First-principles data

Compound & Symmetry & Case & Theory & Electrons' deformation potential [eV] \\
\hline
AgScSe₂ (silver scandium selenide) & P3m1, No. 156 & temperature: 900, bands: hse06, carriers: electrons, doping: 19 & strained cells' levels (r2SCAN, without spin-orbit coupling) & 1.4 \\
AlSbTe & Pnma & temperature: 600, bands: hse06, carriers: electrons, doping: 19 & strained cells' levels (r2SCAN, without spin-orbit coupling) & 3.5 \\
lanthanum monophosphide (LaP) & P6₃/mmc, No. 194 & temperature: 900, bands: hse06, carriers: electrons, doping: 19 & strained cells' levels (r2SCAN, without spin-orbit coupling) & 4.8 \\
AgCuBeSnTe₄ & I4̄, No. 82 & temperature: 600, bands: hse06, carriers: electrons, doping: 19 & strained cells' levels (r2SCAN, without spin-orbit coupling) & 3.7 \\
Na₂InAlSn₄ intermetallic & P2₁, No. 4 & temperature: 900, bands: hse06, carriers: electrons, doping: 19 & strained cells' levels (r2SCAN, without spin-orbit coupling) & 0.8 \\
PbSnS₂ (lead tin sulfide) & P2₁/m, No. 11 & temperature: 600, bands: hse06, carriers: electrons, doping: 19 & strained cells' levels (r2SCAN, without spin-orbit coupling) & 2.3 \\
Li₆SnGeSb₆Te₁₄ & R3, No. 146 & temperature: 600, bands: hse06, carriers: electrons, doping: 19 & strained cells' levels (r2SCAN, without spin-orbit coupling) & 1.8 \\
AgAu₂NbTe₄ (silver gold niobium telluride) & P4̄2m, No. 111 & temperature: 900, bands: hse06, carriers: electrons, doping: 19 & strained cells' levels (r2SCAN, without spin-orbit coupling) & 1.9 \\
actinium phosphide (AcP) & Fm3̄m, No. 225 & temperature: 900, bands: hse06, carriers: electrons, doping: 19 & strained cells' levels (r2SCAN, without spin-orbit coupling) & 5.4 \\
Rb₂Na₂Sn₂Sb₂BrCl & P3̄m1, No. 164 & - & strained cells' levels (r2SCAN, without spin-orbit coupling) & 2.4 \\
CdSiSb2 & I-42d & temperature: 600, bands: hse06, carriers: electrons, doping: 19 & strained cells' levels (r2SCAN, without spin-orbit coupling) & 7.4 \\
AgCuSc₂Te₄ (silver copper scandium telluride) & P3m1, No. 156 & temperature: 900, bands: hse06, carriers: electrons, doping: 19 & strained cells' levels (r2SCAN, without spin-orbit coupling) & 1.4 \\